Within r²SCAN+rVV10//rev-vdW-DF2, the reaction Ti(N(CH3)2)2Cl2(g) + 8 SiH2I2(g) → TiSi2(s) + 4 SiI4(g) + 2 CH3NCH2(g) + 2 SiH3Cl(g) + 6 H2(g) (remark: this method missed its lab check, putting depositions too far uphill) is found to have a reaction energy (electronic) of 3.27 eV, a Gibbs free energy change at 200 °C for gaseous reactants and products each at 1 bar of 0.58 eV, a Gibbs free energy change at 300 °C for gaseous reactants and products each at 1 bar of 0.13 eV and a Gibbs free energy change at 400 °C for gaseous reactants and products each at 1 bar of -0.34 eV.
Within r²SCAN+rVV10//rev-vdW-DF2, the reaction Ir(C2H4)2Cp(g) + 2 H2(g) → Ir(s) + 5/6 CpH(g) + 11/6 C2H4(g) + 7/6 CH4(g) (remark: this method missed its lab check, putting depositions too far uphill) is found to have a reaction energy (electronic) of -1.51 eV, a Gibbs free energy change at 200 °C for gaseous reactants and products each at 1 bar of -2.17 eV, a Gibbs free energy change at 300 °C for gaseous reactants and products each at 1 bar of -2.35 eV and a Gibbs free energy change at 400 °C for gaseous reactants and products each at 1 bar of -2.51 eV.